Computed values

When the (111) facet of Th3InN (Pm-3m) is calculated with r²SCAN, the surface energy per unit area is 1.21 J/m2. We ran r²SCAN on the (20-1) facet of Ga20Sn4TeO40 (C2/m) and found that its surface energy per unit area is 0.80 J/m2.